crystal	symmetry	functional	remark	bulk/shear modulus ratio	longitudinal wave velocity [km/s]	transverse elastic wave velocity vt [km/s]	average speed of sound [km/s]	ΘD [K]	κL,min [W/mK]	expt.
BaCe(CO3)2F	R-3m	r²SCAN+U	-	2.11	5.09	2.74	3.06	388	1.1	-
Zn₄(P₂S₆)₃	#12	r²SCAN+rVV10	-	2.12	3.40	1.83	2.04	216	0.50	-
C16H28N2O4	P-1	r²SCAN+rVV10	-	2.39	3.84	1.99	2.23	332	1.1	-
Ge₂ON₂	#9	r2SCAN	-	1.60	6.44	3.76	4.17	524	1.4	-
ScNiPdPt	Pmmm	r2SCAN	metallic, and in good metals electrons carry most of the heat	2.21	4.98	2.65	2.96	359	0.95	-
Mg₁₄ZnCrO₁₆	#47	r²SCAN+U	-	1.39	9.14	5.53	6.12	862	2.5	-
Cs2Mo3O9(SeO3)	P63	r2SCAN	-	2.13	3.92	2.11	2.35	277	0.71	-
Chevrel-phase Mo₃Te₄	-	r2SCAN	metallic, and in good metals electrons carry most of the heat	2.58	2.78	1.41	1.58	158	0.35	-
Nb₂CoIrSn₂	#6	r2SCAN	-	2.22	5.31	2.82	3.15	353	0.86	-
AlPO₄-31	-	r2SCAN	-	1.39	4.33	2.62	2.90	332	0.79	AlPO4 (α-quartz type, P3121): longitudinal speed of sound = 5.29 km/s (298 K, Hill average from single-crystal constants, ultrasonic pulse), transverse speed of sound = 3.55 km/s (298 K, Hill average from single-crystal constants, ultrasonic pulse), Debye temperature = 492.5 K (298 K, from elastic constants, ultrasonic pulse)
Bi₂Pd(SeO₃)₄	#14	r2SCAN	-	1.93	3.51	1.94	2.17	257	0.65	-
ZnTiSb₂O₆	#1	r2SCAN	-	2.10	4.21	2.27	2.53	316	0.85	-
YGaSn2	I4/mmm	r2SCAN	metallic, and in good metals electrons carry most of the heat	1.80	4.05	2.29	2.55	264	0.58	-
RhPdB	#43	r2SCAN	metallic, and in good metals electrons carry most of the heat	3.60	5.67	2.55	2.88	373	1.1	-
Cu3AsSe4	Pmn21	r2SCAN	-	2.43	4.32	2.22	2.49	267	0.63	Cu3AsSe4 (I-42m): longitudinal speed of sound = 3.5 km/s (298 K, ultrasound), transverse speed of sound = 2.1 km/s (298 K, ultrasound); Cu3AsSe4 (sphalerite, F-43m): Debye temperature = 169 K
Zr₂B₃	#63	r2SCAN	metallic, and in good metals electrons carry most of the heat	1.12	8.60	5.50	6.04	795	2.1	-